crystal	space group	functional	formation energy [eV per atom]
ordered Cs₀.₂Rb₀.₈I	R-3m	r2SCAN+rVV10	-1.7
CdPaPuO₆	P4₂nm	r2SCAN	-2.9
RbW₂MoO₈	P-3m1	r2SCAN+U	-2.2
Ti₆C₃ON₂	C2/m	r2SCAN	-1.7
CsPdNpSe₃	Cmcm	r2SCAN+rVV10	-1.3
LuYS3	Cmcm	r2SCAN	-2.4
Rb₂PaI₅Cl	I4mm	r2SCAN+rVV10	-1.6
Y₃NiIn₃Si₂	P-62m	r2SCAN	-0.7
Cs₄CaMn₃F₁₂	Im-3m	r2SCAN+U	-3.2
Sc₃ZrMn₈	P1	r2SCAN	-0.1
C₁₉H₁₁Cl₂F₃N₄O	Cc	r2SCAN+rVV10	-0.2
NbNi₂Pt₂	C2/c	r2SCAN	-0.4
Sr₂ScCrO₆	C2/m	r2SCAN+U	-3.0
BaPdPtAl₅	Imm2	r2SCAN	-0.8
C₁₈H₁₂MnN₂O₄	P-1	r2SCAN+rVV10	-0.3
Ti₆CTe	R-3m	r2SCAN	-0.4
C₁₆H₁₂CdN₆O₄	C2/c	r2SCAN+rVV10	-0.2
NpSbS	P4/nmm	r2SCAN	-1.5
Mg₃Ni₂In₂	R-3m	r2SCAN	-0.2
Rb₂AcPaTe₄	P2/m	r2SCAN+rVV10	-1.4
CsTl2Zn2Cl7	R32	r2SCAN+rVV10	-1.5
neodymium monosilicate (Nd₂SiO₅)	P2₁/c	r2SCAN	-3.6
YIrSi	P2₁/c	r2SCAN	-1.1
Rb₄TlNi₃F₁₂	Im-3m	r2SCAN+U	-2.5
Ag₇Au₃	C2/m	r2SCAN	-0.1
C₅H₃Ag₂N₃O₅	P2₁/c	r2SCAN+rVV10	-0.3
YNb₂Pd₉	P4/mmm	r2SCAN	-0.5
CaHfIr2	P4/mmm	r2SCAN	-0.8
YbPdP	I4₁md	r2SCAN	-1.2
C₄H₈N₂O	P2₁/c	r2SCAN+rVV10	-0.3
Pd8Sb2Te	C2/m	r2SCAN	-0.4
In7Cr9S24	Cm	r2SCAN	-0.9